First-principles data

Formula  Space group  Case  expt.  Method  Remark  Result
Y5Ru2O12  C2/m  -  -  GGA-PBEsol  -  lattice constant a 12.24 Å; lattice constant b 5.739 Å; lattice constant c 7.297 Å; density 5.699 g/cm³; mean distance to the nearest neighbour 2.096 Å; β of the conventional cell 107.5 °
ReO2F3 (rhenium dioxide trifluoride)  P2_1/c, No. 14  tungsten incorporated on the rhenium sublattice, 1 in 8  -  r²SCAN+rVV10  -  lattice constant a 5.367 Å; lattice constant b 4.848 Å; lattice constant c 12.32 Å; mean distance from the doped site to its 4 nearest neighbours 1.806 Å; change in volume per atom 0.688 %
As3La8PS4  R-3m, No. 166  -  -  r²SCAN  -  lattice constant a 8.550 Å; lattice constant c 20.81 Å
Bi4Sb2SeTe8  -  2D slab  -  GGA-PBEsol  -  lattice constant a 4.287 Å; lattice constant b 11.35 Å; height between the outermost atoms 7.343 Å
MnRh2Ti3  P4/mmm, No. 123  zirconium incorporated on the titanium sublattice (14-fold site), 1 in 12  -  r²SCAN  -  lattice constant a 3.069 Å; lattice constant c 9.154 Å; mean distance from the doped site to its 14 nearest neighbours 2.855 Å; change in volume per atom 1.847 %
CaCs2I4  I4/mmm, No. 139  -  -  r²SCAN  -  lattice constant a 6.130 Å; lattice constant c 19.30 Å
Pt5Se8Te2  P-3m1  -  -  r²SCAN+D3(BJ)  -  lattice constant a 3.800 Å
RuTi2  I4/mmm, No. 139  -  -  r²SCAN  -  lattice constant a 3.075 Å; lattice constant c 9.624 Å
Ba2GaIr  R3m, No. 160  -  -  r²SCAN  -  lattice constant a 4.419 Å; lattice constant c 26.66 Å; density 5.927 g/cm³; mean distance to the nearest neighbour 2.943 Å; mean distance from Ga to its 3 nearest neighbours 2.552 Å
BaRh2GaAs  I4mm  -  -  r²SCAN  -  lattice constant a 4.200 Å; lattice constant c 12.11 Å
In3MgPd4  I4/mmm, No. 139  cadmium incorporated on the magnesium sublattice, 1 in 4  -  r²SCAN  -  lattice constant a 4.616 Å; lattice constant c 12.83 Å; mean distance from the doped site to its 8 nearest neighbours 2.840 Å; change in volume per atom 0.383 %
Al3Ga5N5P3  P3m1, No. 156  -  -  r²SCAN  -  lattice constant a 3.400 Å; lattice constant c 22.57 Å
Al2NbTi  P4/mmm, No. 123  hafnium incorporated on the niobium sublattice, 1 in 8  -  r²SCAN  -  lattice constant a 4.002 Å; lattice constant c 4.100 Å; mean distance from the doped site to its 12 nearest neighbours 2.877 Å; change in volume per atom 0.825 %
HfSr2Te4  Pbam, No. 55  -  -  r²SCAN  -  lattice constant a 8.241 Å; lattice constant b 13.49 Å; lattice constant c 4.447 Å
WPd9Zn2  P4/mmm  Pt substituting for Pd (site 2 of 4), 1 in 36  -  r²SCAN  -  lattice constant a 3.872 Å; lattice constant c 11.74 Å; mean distance from the doped site to its 12 nearest neighbours 2.739 Å; change in volume per atom 0.028 %
Ba2GaPdRh  P4/nmm, No. 129  rubidium incorporated on the barium sublattice (10-fold site), 12.5% Rb  -  r²SCAN  -  lattice constant a 4.481 Å; lattice constant c 15.15 Å; mean distance from the doped site to its 10 nearest neighbours 3.636 Å; change in volume per atom 1.413 %
Ag9Ca2Sr  C2/m, No. 12  -  -  r²SCAN  -  lattice constant a 9.905 Å; lattice constant b 5.719 Å; lattice constant c 9.796 Å
HfTiSi4  Pmma  -  -  r²SCAN  -  lattice constant a 3.609 Å; lattice constant b 3.591 Å; lattice constant c 14.05 Å
Ag8IS4Sn4Te11Zn4  P1, No. 1  -  -  r²SCAN  -  lattice constant a 8.800 Å; lattice constant b 11.51 Å; lattice constant c 11.52 Å
Sc3RuAl3Sn2  P-62m  -  -  r²SCAN  -  lattice constant a 6.975 Å; lattice constant c 4.183 Å; density 5.223 g/cm³; mean distance to the nearest neighbour 2.694 Å; shortest distance between two atoms 2.605 Å
Au6GeMg  P4/mmm, No. 123  tin incorporated on the germanium sublattice, 1 in 4  -  r²SCAN  doubtful: the k-mesh, or the interpolation on it, may be too coarse  lattice constant a 4.086 Å; lattice constant c 8.505 Å
OS2Sc2  P4/nmm, No. 129  -  -  r²SCAN+D3(BJ)  -  lattice constant a 3.621 Å; lattice constant c 13.02 Å; density 3.308 g/cm³; mean distance to the nearest neighbour 2.290 Å; mean distance from Sc to its 4 nearest neighbours 2.309 Å
K2S4SrZn2  C2/m, No. 12  oxygen incorporated on the sulfur sublattice (3-fold site), 1 in 24  -  HSE  -  lattice constant a 15.71 Å; lattice constant b 4.029 Å; lattice constant c 8.040 Å; mean distance from the doped site to its 3 nearest neighbours 2.036 Å; change in volume per atom -0.855 %
Ca3Cu8Ga3  P-1, No. 2  -  -  GGA-PBEsol  -  lattice constant a 4.183 Å; lattice constant b 7.744 Å; lattice constant c 7.902 Å
Al3Ga2In3N8  Cmm2, No. 35  -  -  r²SCAN  -  lattice constant a 6.552 Å; lattice constant b 6.555 Å; lattice constant c 9.279 Å
Cu2ZnSiS4 (copper zinc silicon sulfide)  Pmn2_1, No. 31  mercury incorporated on the copper sublattice, 1 in 8  -  r²SCAN  -  lattice constant a 7.284 Å; lattice constant b 6.570 Å; lattice constant c 6.177 Å; change in volume per atom 3.113 %
LiNbO3-type MgTiO3  R3c  Ce substituting for Ti, 1 in 14  -  GGA-PBEsol  -  lattice constant a 5.103 Å; lattice constant c 13.78 Å; mean distance from the doped site to its 3 nearest neighbours 2.117 Å; change in volume per atom 1.944 %
BaB6 (barium hexaboride)  Pm-3m, No. 221  -  a = 4.289 Å (cubic)  GGA-PBEsol  -  lattice constant a 4.241 Å
La2Zn2In  P4/mbm  -  -  r²SCAN  -  lattice constant a 7.300 Å; lattice constant c 4.801 Å; density 6.793 g/cm³; mean distance to the nearest neighbour 2.867 Å; shortest distance between two atoms 2.549 Å
FeB (iron monoboride)  Cmcm, No. 63  lithium incorporated on the iron sublattice, 1 in 12  -  r²SCAN  -  lattice constant a 2.905 Å; lattice constant b 7.584 Å; lattice constant c 2.916 Å; mean distance from the doped site to its 7 nearest neighbours 2.192 Å; change in volume per atom -0.389 %
As6Ga5In2P  Cm, No. 8  -  -  r²SCAN  -  lattice constant a 7.050 Å; lattice constant b 4.070 Å; lattice constant c 23.50 Å
In2Sb2S3Te3  R3m  -  -  r²SCAN+D3(BJ)  -  lattice constant a 4.046 Å; lattice constant c 57.61 Å